Calculated properties

Formula	Symmetry	System	Theory	Remark	Result
TaN	P-6m2	N lattice sites left vacant at random, 12% of N sites, equivalent to 5.9 per 100 total lattice sites	PBEsol	-	shortest distance from N to the nearest N 2.84 Å; shortest distance from N to the nearest Ta 2.17 Å; shortest distance from Ta to the nearest Ta 2.81 Å
gaseous CrO2Br	-	name: bromodioxochromium	ωB97M-V//ωB97X-D3(BJ)	-	change in the anion's energy on relaxing from the neutral's geometry -0.39 eV
Si(100)-(2×1) with the dangling bond of every dimer atom saturated by one H	-	surface Si atom (bonded to 3 Si, and to Zr of the adsorbate; 0.2 Å above the adsorbate-free surface's top heavy atom) beside the adsorbed product of the step Si-H* + Zr(NMe2)4 → Si-Zr(NMe2)3* + HNMe2, at a coverage of 0.85/nm²	r2SCAN+rVV10	the product may have lower forms	shortest bond length Si-Si 2.38 Å; longest bond length Si-Si 2.43 Å; bond length Si-Zr (to the adsorbate) 2.82 Å
HfCp(NMe2)3 adsorbed on amorphous SiO2 with 4.1 OH per nm²	-	coverage 0.69 per nm², intact	HSE06-D3//r2SCAN+rVV10	the same calculation in r2SCAN+rVV10 missed its lab check; one small patch, and a learned potential made the glass; the surface is metastable, as it has a lower form; at best metastable, as a reacted form is lower in r2SCAN+rVV10	adsorption energy (negative if bound) -1.33 eV
amorphous gallium zinc oxide with an atomic Ga:Zn ratio of 1:2	-	O atom (bonded to 1 Ga and 2 Zn; 3.89 Å from the defect) at an O vacancy holding one H (charge +1; as H on metal; the missing O was bonded to 2 Ga and 1 Zn; nearest metals Ga at 1.7 Å, Zn at 2.9 Å, Ga at 3.0 Å, Zn at 3.4 Å and Zn at 3.4 Å)	HSE06 on r2SCAN geometries	such values missed their lab check; a learned potential made the glass	quadrupole coupling C_Q of ¹⁷O 5.28 MHz
Si dangling bond (backed by three N) with added H near the interface of SiO2 on Si3N4 (model 2)	-	z = 2.3 Å into amorphous Si3N4, with z = 0 at interface 1	r²SCAN	one site in one model; shallow levels aren't counted; a lower structure may be missing	stable charge across the gap of amorphous Si3N4 0.00 e
the gas-phase ion-pair formation e⁻ + CoFCl → CoCl⁺ + F⁻ + e⁻	-	-	r2SCAN-D4//ωB97X-D3(BJ)	not checked against measurements	thermochemical threshold energy at 0 K 10.48 eV
the reaction Al(CH3)2BrCl* → Al(CH3)2Br* + Cl* on Al/Sc-terminated Al3Sc(111)	-	-	rev-vdW-DF2	this method missed its lab check	activation barrier from the adsorbed reactant 0.16 eV